First-principles data

- fluorinated (-111)-oriented slab of monoclinic HfO$_{2}$ with 18.3 × 10¹⁴ fluorine atoms per cm², reaction Hf* + 4 F* + 2 CO(g) → Hf vacancy + HfF4(CO)2(g) at a top Hf atom (originally bonded to 6 F; already out on the surface, 6.3 Å from its lattice site), rebuilt surface, 1.31 nm² simulation cell: r²SCAN+rVV10 (remark: not checked against measurements; the surface has many rebuilt forms, and lower ones may exist; the surface is metastable, as it has a lower form) overall energy of reaction per atom etched 1.94 eV
- amorphous In-Ga-Zn oxide (In:Ga:Zn = 2:1:2), O atom (bonded to 3 In at 2.07 to 2.12 Å), defect-free, quenched sample 6: HSE06 on r²SCAN geometries (remark: such values missed their lab check; a learned potential made the glass) ¹⁷O quadrupolar coupling constant C_Q 5.29 MHz
- Ru(0001) surface with a 1/4 ML p(2×2) oxygen adlayer in hcp hollow sites, N atom (bonded to 2 C and Mo, and to Ru of the surface; one of 2 alike) of intact adsorbed Mo(NtBu)2(NMe2)2, coverage = 0.57/nm2: r²SCAN+rVV10 min. N-C bond distance 1.47 Å, largest bond length d(N–C) 1.48 Å, N–Mo bond length 2.27 Å, bond length between adsorbate N and surface Ru 2.23 Å, z coordinate relative to the highest non-hydrogen atom of the slab without adsorbate 1.1 Å
- amorphous gallium zinc oxide with an atomic Ga:Zn ratio of 1:5, O atom (neighbours Zn at 1.93 Å (which has 4 O), Zn at 1.93 Å (4 O), Zn at 1.93 Å (4 O); 3.76 Å from the defect) at an O vacancy holding one H (charge +1; as H on metal; the missing O was bonded to 1 Ga and 2 Zn; nearest metals Ga at 1.7 Å, Zn at 1.9 Å, Zn at 2.1 Å, Ga at 3.2 Å and Zn at 3.2 Å): LAK on r²SCAN geometries (remark: such values missed their lab check; a learned potential made the glass) ¹⁷O quadrupolar coupling constant C_Q 4.69 MHz, electric-field-gradient (EFG) asymmetry η 0.63
- oxidation of the Ge–H bond in the SiGe cluster model GeH(SiH$_{3}$)$_{2}$–H by ClO⁻ in water, one-step oxidation, [etchant] = 1 M, 3 extra explicit H2O: B3LYP-D4/C-PCM (remark: this method missed its lab check; B3LYP-D4 and ωB97M-V disagree, so the saddle may be misplaced; only the oxidant's O transfer was searched, and its Cl transfer may be much faster; ωB97M-V's barriers for Ge and SiGe are far above those from measured etch rates) rise in G at 25 °C evaluated between the same two points as the ωB97M-V barrier 91.6 kJ mol⁻¹
- the aqueous cleavage of the Si-O bond of Si(OSiH3)2(O⁻)-OSiH3 (a cluster model of SiO2 in an alkali) by H3PO4, 3 further explicit waters, etchant at 1 mol/L, associative path: PBE0-D3(BJ)/SMD//B3LYP-D4 (remark: this method missed its lab check; the change with temperature is unreliable) log10 k (Eyring, per bond, k in s⁻¹, 80 °C, 1 M etchant) 3.9, log10 k (Eyring, per bond, k in s⁻¹, 160 °C, 1 M etchant) 5.4
- interstitial H in amorphous In-Ga oxide (In:Ga = 3:1), 180-atom sample no. 6: HISS + transition-state theory with r²SCAN prefactors (remark: a learned potential made the glass; the activation energy is too high, to judge by measurements) log10 of the defect diffusion coefficient in cm²/s for charge state +1 at 100 °C -16.3
- pristine Co(0001), Cl atom (in Cl4Ta; bonded to Ta, and to Co of the surface; one of 2 alike) of the adsorbed product of the step TaCl5 → TaCl4* + Cl*, coverage = 1.19/nm2: PBEsol ΔSCF on r²SCAN+rVV10 geometries (remark: its lab check passed, but had no case like this; the product may have lower forms) Cl 2p3/2 core-level binding energy relative to E$_{F}$ (calibrated against one experimental peak) 198.77 eV
- nitrogen vacancy with an added hydrogen atom near the interface of Si$_{3}$N$_{4}$ deposited on the polar faces of GaN, Si$_{3}$N$_{4}$/GaN interface #1 (Ga-polar, (0001)), 1.5 Å on the amorphous Si$_{3}$N$_{4}$ side: HSE06 (remark: one site in one model; the defect moves or rebonds away from this site; the passivant doesn't stay bonded at the defect; not checked against measurements) H binding energy (positive if bound) relative to interstitial H 1.8 Å into amorphous Si$_{3}$N$_{4}$, Fermi level at the VBM of GaN -1.32 eV, binding energy of H relative to an interstitial H 1.8 Å into the amorphous Si$_{3}$N$_{4}$, E$_{F}$ at the GaN midgap (positive = bound) -1.27 eV, E$_{b}$ (>0 bound) vs. interstitial H at 1.8 Å in a-Si$_{3}$N$_{4}$, E$_{F}$ = E$_{CBM}$(GaN) 0.13 eV
- cubic BN, oxygen–hydrogen defect pair (O$_{\mathrm{N}}$–H$_{\mathrm{i}}$), charge +1, spin 1/2, about C3v symmetry, nucleus: N with 4 B at 1.51 to 1.57 Å, 2.05 Å from the atom with the most spin, mean of 3 alike: PBEsol on HSE06 geometries (remark: this charge is never the stable one) isotropic hyperfine parameter A$_{iso}$ of ¹⁴N 0.57 MHz, ¹⁴N anisotropic hyperfine constant b (A∥ = a + 2b) 2.85 MHz, ¹⁴N quadrupole coupling constant e²qQ/h 0.56 MHz, net spin within the atom's Voronoi cell 0.041 electrons
- one Cl atom replacing one O atom in amorphous In-Ga-Zn oxide (In:Ga:Zn atomic ratio 1:1:2), E$_{F}$ = E$_{CBM}$, μ referenced to ½Cl$_{2}$ and ½O$_{2}$: HSE06 (remark: a learned potential made the glass; not checked against measurements) standard deviation of the formation energy over sites, charge state +1 0.49 eV
- aminated monoclinic HfO2(001), with 3.8 bridging NH2 and 3.8 bridging OH per nm², then modified (added HCl: 0.9 per nm²), recoil ejection of Cl from the surface, kick along the outward normal to the Cl atom, which has 1 Cl-Hf bond to the surface and lies 0.25 Å below the highest atom, 1.06 nm² cell at 0 K: r²SCAN molecular dynamics (remark: not checked against measurements; it probably comes clear as an ion, and the cost of making it neutral is counted) outward kinetic energy of escaped chlorine (estimated, 6.103 eV recoil) 0.06 eV
- gas-phase oxidative addition Pt(CH3)2(cod) + SiH2Cl2 → Pt(SiH2Cl)(CH3)2(cod)Cl, cod: 1,5-cyclooctadiene: transition-state theory with Eckart tunneling on PW6B95-D3(BJ)//ωB97X-D3(BJ) (remark: the same calculation in ωB97M-V missed its lab check on rates; part of the path wasn't followed, so the barrier may be higher; may be far slower at low pressure) decadic logarithm of the reaction rate constant in cm³ per molecule per second at 100 °C in the high-pressure limit -26.9, decadic logarithm of the reaction rate constant in cm³ per molecule per second at 200 °C in the high-pressure limit -24.5, decadic logarithm of the reaction rate constant in cm³ per molecule per second at 300 °C in the high-pressure limit -22.8, decadic logarithm of the reaction rate constant in cm³ per molecule per second at 400 °C in the high-pressure limit -21.7
- Si(100)-(2×1):H,NH$_{2}$ with one of each on every dimer and all NH$_{2}$ along the same edge of the row, O atom (in CH2O2; bonded to H and C) of reacted HCOOH (inserted into a surface Si-Si bond), coverage = 0.85/nm2: PBEsol ΔSCF on r²SCAN+rVV10 geometries (remark: other products may be lower) BE(O 1s) relative to E$_{vac}$ of the surface prior to adsorption (single-line experimental calibration) 536.78 eV
- interphase-boundary diffusion of Zn along coincidence-matched Cu(111)/N-terminated WC-prototype TaN(0001), 4:3 supercell match, relative rotation 30°, with the strain (-0.6% and -0.6%) applied to TaN: RPBE (remark: the same calculation in r2SCAN missed its lab check; an idealized interface) migration energy of the Zn–vacancy pair on Cu sites along [-101] 0.42 eV, migration energy of the Zn–vacancy pair on Cu sites along [1-21] 0.42 eV
- Hf$_{0.5}$Zr$_{0.5}$O$_{2}$ (polar orthorhombic, No. 29) doped with Y on 12.5% of cation sites and F on 6.25% of anion sites, fully relaxed, single Hf$_{14}$Zr$_{14}$Y$_{4}$O$_{60}$F$_{4}$ SQS: LDA (remark: not checked against measurements) unit-cell parameter a 5.227 Å, b 5.038 Å, c 5.065 Å
- amorphous indium zinc oxide with an atomic In:Zn ratio of 1:5, In atom (with a share of the trapped electrons; neighbours O at 2.15, 2.20, 2.22 and 2.28 Å; nearest metal Zn at 2.74 Å; 2.74 Å from the defect) at an O vacancy holding one H (charge -1; as H on metal; the missing O was bonded to 1 In and 3 Zn; nearest metals Zn at 1.8 Å, Zn at 2.0 Å, Zn at 2.2 Å, In at 2.7 Å and Zn at 3.0 Å): r²SCAN ΔSCF (remark: not checked against measurements; a learned potential made the glass; it may ionize in a larger cell; metals trap two of the electrons, and in HSE06 such forms are almost never as stable as charge +1; includes a lasting rearrangement of the glass; without the cell's charged background, about 0.2 eV higher per unit of positive charge) In 3d core-level shift (CLS) from the mean In binding energy in the pristine film -0.39 eV
- single Sn adatom at a close-packed step on the Ir(100) surface: r²SCAN+rVV10 step attachment energy at the ascending step edge, relative to the terrace (negative if bound to the step) -0.169 eV
- cubic diamond (C), boron–magnesium defect pair (BC–MgC), charge 0, spin 1/2, about Cs symmetry, nucleus: Mg with 11 C at 1.87 to 2.59 Å and 1 B at 1.88 Å, part of the defect, 1.92 Å from the atom with the most spin: PBEsol on HSE06 geometries ²⁵Mg nuclear quadrupole coupling constant -23.6 MHz, net spin within the atom's Voronoi cell 0.061 electrons
- amorphous indium gallium oxide with an atomic In:Ga ratio of 1:2, H atom (neighbours Ga at 1.60 Å (which has 3 O), In at 2.05 Å (5 O), Ga at 2.12 Å (4 O); nearest O at 2.47 and 2.47 Å) at an O vacancy holding one H (charge +1; as H on metal; the missing O was bonded to 1 In and 2 Ga; nearest metals Ga at 1.8 Å, Ga at 1.9 Å, In at 2.1 Å, Ga at 3.0 Å and Ga at 3.3 Å): HSE06 on r²SCAN geometries (remark: such values missed their lab check, which had only other elements; a learned potential made the glass) quadrupolar coupling C_Q(²H) 0.076 MHz, electric-field-gradient (EFG) asymmetry η 0.47
- Cr at the Σ9 (114)[1-10] symmetric tilt grain boundary in bcc Mo, substituting for Mo 3.4 Å from the boundary plane, one solute atom per 0.84 nm²: r2SCAN (remark: this method missed its lab check) E$_{seg}$ relative to a substitutional site in bulk Mo (negative if bound) -0.05 eV
- the reaction Pt(CH3)2(cod)(g) + 10 (CH3)2NNH2(g) → Pt(s) + 10 CH3NCH2(g) + 10 HCN(g) + 19 H2(g), cod: 1,5-cyclooctadiene: r²SCAN+rVV10//rev-vdW-DF2 (remark: this method missed its lab check, putting depositions too far uphill) E$_{elec}$(products) − E$_{elec}$(reactants) 22.21 eV, Gibbs free energy change at 200 °C for gaseous reactants and products each at 1 bar -2.42 eV, Gibbs free energy change at 300 °C for gaseous reactants and products each at 1 bar -6.45 eV, Gibbs free energy change at 400 °C for gaseous reactants and products each at 1 bar -10.53 eV
- amorphous SiO_x (x = 1.75) in a supercell of composition Si$_{40}$O$_{70}$, reaction Si-Si + HBr → Si-Br + H-Si of one molecule with one Si-Si bond, attack on Si bonded to 3 O and 1 Si at one representative 2.32 Å bond, displacing Si bonded to 2 O and 2 Si at 106°, 106° and 117° to the breaking bond: PBE0-D3(BJ) on r²SCAN+rVV10 geometries (remark: the glass is a bond-switching model) theoretical Γ-point band gap of the cell before the molecule is introduced 6.75 eV, theoretical cell bandgap at the Γ point with the molecule adjacent, prior to reaction 6.80 eV, theoretical E$_{g}$ (Γ point, TS) 5.66 eV, theoretical E$_{g}$ (supercell, Γ, product state) 6.12 eV
- silanol-terminated SiO$_{2}$ (α-cristobalite, (101) face) with 4.9 single ≡Si–OH sites per nm², C atom (in C2H4Al; bonded to 2 H, C and Al; one of 2 alike) of the adsorbed product of the step O-AlEt2* → O-Al(CH2CH2)* + C2H6 (earlier: AlEt3 monomer binds at O-H and loses Et as C2H6), coverage = 0.61/nm2: PBEsol ΔSCF on r²SCAN+rVV10 geometries (remark: not checked against measurements; the product may have lower forms) XPS chemical shift of C 1s with respect to C bound to 2 H, C and Al in gaseous triethylaluminium -0.88 eV